DFT results

CaZnO2 (P-6m2) | r²SCAN | theoretical density: 4.077 g cm⁻³ | average nearest-neighbor distance: 2.175 Å | lattice parameter along the a axis: 3.767 Å | cell parameter along the c axis: 4.555 Å | average Ca-site bond length (5 nearest neighbors): 2.216 Å
ordered Hf₀.₅Zr₀.₅O₂ (#7) | PBE | theoretical density: 8.065 g cm⁻³ | average nearest-neighbor distance: 2.077 Å | lattice parameter along the a axis: 5.079 Å | b lattice parameter: 5.297 Å | cell parameter along the c axis: 5.108 Å | lattice angle β of the conventional cell: 90.22 degrees
rock-salt SnP (Fm-3m) | PBEsol | theoretical density: 5.944 g cm⁻³ | average nearest-neighbor distance: 2.755 Å | lattice parameter along the a axis: 5.510 Å | shortest Sn–X distance (X any atom): 2.755 Å; vs experiment: density 5.86 g/cm³ (NaCl type, high-pressure phase quenched to ambient, powder X-ray diffraction), a = 5.536 Å (NaCl type)
NaCl-type lanthanum mononitride, +1.2% strain applied along the [001] axis | PBEsol | theoretical density: 6.990 g cm⁻³ | average nearest-neighbor distance: 2.615 Å | distance from nitrogen to the closest atom in its first coordination shell: 2.615 Å | longest center-to-vertex distance in the N coordination polyhedron: 2.656 Å | average transverse strain: -0.334 %; vs experiment: unstrained LaN (cubic, Fm-3m): density 6.73 g/cm³ (298 K)